First-principles data

Q: What does r²SCAN ΔSCF give for an O atom (neighbours Ga at 1.87 Å (which has 4 O), Zn at 2.04 Å (3 O), Zn at 2.06 Å (4 O), In at 2.18 Å (6 O); 2.69 Å from the defect) at interstitial H (charge -1; as H on metal; nearest metals Zn at 1.6 Å, Zn at 2.0 Å, In at 2.7 Å, Ga at 2.8 Å and Zn at 3.1 Å) in a-InGaZnO4 (cooling rate 270 K/ps) (remark: not checked against measurements; a learned potential made the glass; usually not the lowest form at this charge; includes a lasting rearrangement of the glass; without the cell's charged background, about 0.2 eV higher per unit of positive charge)?
A: The O 1s chemical shift in binding energy, referenced to the average of all O sites in the defect-free film is -0.13 eV.